Relaxed structures from a DFT study of the recoil ejection of Cl from the surface of initially bare Ru(0001), then modified (added Cl: 15.9 per nm²)

They can include metastable forms, forms that only their symmetry keeps from distorting, and reference structures, such as a clean host or a free molecule. Many lattices were held, and may come from another functional. Learned potentials proposed many of the starting structures, and made any amorphous part.

A slab (12 Cl and 60 Ru atoms, net moment 1.8 μB), relaxed in r2SCAN with the first 24 atoms held:
72
Lattice="9.3427 0 0 -4.6713 8.091 0 0 0 27.4" pbc="T T F"
Ru 3.114 0 2
Ru 7.786 0 2
Ru 0.779 1.349 2
Ru 5.45 1.349 2
Ru -1.557 2.697 2
Ru 3.114 2.697 2
Ru 0.779 4.045 2
Ru 5.45 4.045 2
Ru -1.557 5.394 2
Ru 3.114 5.394 2
Ru -3.893 6.742 2
Ru 0.779 6.742 2
Ru 1.557 0 4.126
Ru 6.229 0 4.126
Ru -0.779 1.349 4.126
Ru 3.893 1.349 4.126
Ru 1.557 2.697 4.126
Ru 6.229 2.697 4.126
Ru -0.779 4.045 4.126
Ru 3.893 4.045 4.126
Ru -3.114 5.394 4.126
Ru 1.557 5.394 4.126
Ru -0.779 6.742 4.126
Ru 3.893 6.742 4.126
Ru 0.766 1.339 6.246
Ru 7.784 2.691 6.247
Ru 3.106 5.394 6.242
Ru 5.443 6.751 6.246
Ru -1.555 8.082 6.244
Ru 7.775 0.005 6.257
Ru 5.454 1.339 6.265
Ru 3.122 2.694 6.258
Ru 5.448 4.031 6.253
Ru 0.778 4.053 6.254
Ru -1.547 5.396 6.256
Ru 0.771 6.732 6.291
Ru 1.557 0.008 8.389
Ru 3.912 1.34 8.416
Ru -0.771 1.353 8.412
Ru 1.561 2.677 8.364
Ru 6.239 2.705 8.408
Ru 3.896 4.039 8.395
Ru -0.762 4.074 8.402
Ru 1.554 5.42 8.421
Ru 6.217 5.404 8.355
Ru -0.75 6.754 8.427
Ru 3.878 6.758 8.393
Ru 1.553 8.057 8.42
Ru 0.783 1.356 10.429
Ru 0.792 4.04 10.447
Ru 5.463 4.066 10.423
Ru -3.878 6.729 10.403
Ru 3.093 0.026 10.485
Ru 7.815 0.01 10.479
Ru 5.474 1.367 10.466
Ru -1.545 2.71 10.484
Ru 3.111 2.702 10.46
Ru -1.578 5.393 10.454
Ru 3.15 5.403 10.457
Cl 0.087 5.556 12.075
Cl 1.549 2.737 12.321
Cl 4.677 2.716 12.32
Cl -3.098 5.485 12.325
Cl 1.583 8.086 12.316
Cl 9.284 0.049 12.608
Cl 3.118 5.371 12.733
Cl 3.141 0.033 12.783
Cl -1.534 2.89 12.877
Ru 7.615 0.918 14.178
Cl 5.869 1.782 15.264
Cl 2.828 7.099 15.387
Cl -0.073 1.665 15.489
